Computed values

Formula	System	Theory	Remark	Result
methylated amorphous SiO2 (a model of SiOCH), with 2.8 Si-CH3 and 1.4 OH per nm²	trihydrido(trimethylamine)aluminium adsorbed, 1.45 nm² cell	transition-state theory on optB88-vdW//r²SCAN+rVV10	not checked against measurements; one patch of a glass that a learned potential made; the slab may have a lower form	Arrhenius activation energy for molecular desorption (250 °C) 0.83 eV; decadic logarithm of the molecular desorption rate constant in s⁻¹ at 150 °C 6.5; decadic logarithm of the molecular desorption rate constant in s⁻¹ at 250 °C 8.5; decadic logarithm of the molecular desorption rate constant in s⁻¹ at 350 °C 9.7; decadic logarithm of the molecular desorption rate constant in s⁻¹ at 450 °C 10.6
regular Ga atom (as a self-trapping site) near the interface of amorphous SiO2 on amorphous InGaZnO4 (model 2)	4.2 Å into the amorphous InGaZnO4 from interface 1, at a site bonded to 4 O, Fermi level at the VBM of amorphous InGaZnO4	r2SCAN	one site in one model; not checked against measurements	E_f(q = 0) relative to the neutral as-built site 0.00 eV